tetragonal tungsten disilicide [I4/mmm, No. 139], (001) slab, film thickness 11.7 Å
functional: optB88-vdW
vacuum work function: 4.70 eV
measured: WSi2 (I4/mmm): work function = 4.62 eV

hcp gold [P63/mmc, No. 194], (0001) slab, film thickness 12.2 Å
functional: r2SCAN meta-GGA
vacuum work function: 5.30 eV
measured: Au (Fm-3m): work function = 5.3 eV

Ni (nickel), (111)-cut slab, approximately 14 Å thick, with Pd on the outermost Ni sites
functional: DFT-LDA
vacuum work function: 5.59 eV

MoN (molybdenum mononitride) [P63/mmc, No. 194], (10-10) slab, film thickness 7.4 Å
functional: DFT (PBEsol)
vacuum work function: 4.81 eV
measured: MoN (phase not stated): work function = 5.33 eV (capacitor top electrode material)

TiNbInC [P-6m2], (11-20) surface, 7.9 Å film
functional: r2SCAN meta-GGA
vacuum work function: 3.60 eV

TiPdSi2 [P21/m, No. 11], (010) slab, film thickness 7.0 Å
functional: DFT (PBEsol)
vacuum work function: 4.55 eV

PtNiGeSi [Pmn21, No. 31], (100) slab, film thickness 10.7 Å
functional: DFT (PBEsol)
vacuum work function: 4.84 eV

GePbCSn [P3m1], (11-20) surface, 6.1 Å film
functional: DFT-LDA
vacuum work function: 4.25 eV

ThCd3 [P63/mmc, No. 194], (0001) slab, film thickness 4.9 Å
functional: r2SCAN+SOC
vacuum work function: 3.92 eV

CuSn4, (110)-cut slab, with a thickness of about 8 Å
functional: DFT (PBEsol)
vacuum work function: 4.11 eV

B33 ZrNi, (001) slab, film thickness 10.2 Å
functional: revPBE
vacuum work function: 3.12 eV

WMo [Cmmm, No. 65], (100) slab, film thickness 9.4 Å
functional: WC
vacuum work function: 4.10 eV